We ran DFT-r2SCAN on PbZrO3 (Amm2) (-0.8% biaxial strain in the (010) plane) and found that its theoretical VBM–CBM gap is 3.09 eV. When ordered Mg0.5Cd0.5S0.5Se0.5 (P3m1, #156) is calculated with WC, the theoretical VBM–CBM gap is 1.23 eV. We ran DFT-PBE on IrNi (R-3m) and found that its theoretical VBM–CBM gap is 0.00 eV. We ran PBE0 on SC16 AlAs and found that its theoretical VBM–CBM gap is 1.77 eV. In the lab, AlAs (F-43m) shows a band gap of 2.13 eV (indirect).